Computed values

HSE06 predicts that a C atom (bonded to 1 H at 1.08 Å and 3 Si at 2.00 to 2.01 Å; 0.5 Å into the amorphous SiO2 from the interface at the Si face (0001) of 4H-SiC) in a stack of SiO2 on the polar planes of SiC (4H polytype, model 2) (remark: one small model of the interface) has a q_IAO(C) in the ground state of -0.77 e.